Calculated properties

AlN (10-10) bearing one F on every topmost Al atom and one H on every topmost N atom, recoil ejection of H from the surface, H coordinated to 1 N of the surface, topmost atom 0.64 Å higher, H kicked straight out along the normal, lateral cell area 0.93 nm², 0 K by r2SCAN -> bond length d_H–N to the substrate before the impulse 1.03 angstrom, net Bader charge of the kicked hydrogen atom prior to recoil 0.49 e, avg. Bader charge (bonded N neighbors, pre-kick) -2.07 e